DFT results

Formula & Case & Theory & Remark & Molecular adsorption energy (negative if bound) [eV] \\
\hline
TiN (100), bare & Mo(CO)6 adsorbed on a full inhibitor layer of (dimethylamino)dimethyl(octyl)silane (bound by SiMe2(nOct)(NMe2) → SiC12H28N* + ½ H2; 1.1 per nm²), less one molecule per cell,, in-plane cell area 1.78 nm² & rev-vdW-DF2//r2SCAN+rVV10 & not checked against measurements; its electronic state is in doubt & -1.26 \\
amorphous HfO2 with 6.7 OH per nm² & tris(cyclopentadienyl)lanthanum adsorbed on a full inhibitor layer of butanethiol (bound by BuSH + OH* → C4H9S* + H2O; 3.3 per nm²), 1.19 nm² cell & ωB97M-V//r2SCAN+rVV10 & not checked against measurements; includes a rearrangement of the surface; one patch of a glass that a learned potential made & -1.48 \\
bare Ru(0001) & H2O adsorbed on a full inhibitor layer of CF3COOH (bound by CF3COOH → C2O2F3* + ½ H2; 6.3 per nm²), 1.57 nm² cell & rev-vdW-DF2//r2SCAN+rVV10 & r2SCAN+rVV10 missed its lab check on layers' densities and losses & -1.07 \\
clean W(110) & (tert-butylimido)tris(dimethylamido)tantalum adsorbed on a full inhibitor layer of butanethiol (bound by BuSH → C4H9S* + ½ H2; 6.1 per nm²), less one molecule per cell,, in-plane cell area 1.48 nm² & rev-vdW-DF2//r2SCAN+rVV10 & not checked against measurements; the reference layer relaxed to a lower form & -0.63 \\
(0001) face of beta-Si$_{3}$N$_{4}$ with a mixed termination of 6.0 Cl and 6.0 NH per square nanometre & tetrakis(ethylmethylamido)hafnium adsorbed, in-plane cell area 1.50 nm² & HSE06-D3(BJ)//r2SCAN+rVV10 & not checked against measurements & -0.78 \\
clean Cu(111) & tricarbonyl(trimethylenemethane)ruthenium adsorbed on a full inhibitor layer of (dimethylamino)dimethyl(octyl)silane (bound by SiMe2(nOct)(NMe2) → SiC12H28N* + ½ H2; 1.3 per nm²), less one molecule per cell,, in-plane cell area 1.48 nm² & rev-vdW-DF2//r2SCAN+rVV10 & not checked against measurements & -0.63 \\
a-SiO$_{2}$ in the dried state (surface concentration of free OH: 1.4/nm²) with Si sites that are strained and exposed & (1-ethyl-1,4-cyclohexadiene)(ethylbenzene)ruthenium adsorbed, in-plane cell area 1.45 nm² & r2SCAN+rVV10 & not checked against measurements; a lower, reacted state exists; one patch of a glass that a learned potential made; the slab has a lower form & -1.00 \\
Si0.5Ge0.5(100), with OH on each dimer's Si and H on its Ge, on alternate sides of the row & bis(ethylcyclopentadienyl)ruthenium adsorbed on a full inhibitor layer of (dimethylamino)trimethylsilane (bound by SiMe3(NMe2) + H* → SiC3H9* + C2H7N; 3.3 per nm²), 1.22 nm² cell & ωB97M-V//r2SCAN+rVV10 & not checked against measurements; one random arrangement of the alloy & -0.65 \\
amorphous Ta2O5 with 4.7 OH per nm² & tetrakis(dimethylamido)hafnium adsorbed on a full inhibitor layer of bis(dimethylamino)dimethylsilane (bound by SiMe2(NMe2)2 + H* → SiC4H12N* + C2H7N; 3.1 per nm²), 1.27 nm² cell & r2SCAN+rVV10 & not checked against measurements; one patch of a glass that a learned potential made; the slab has a lower form & -0.72 \\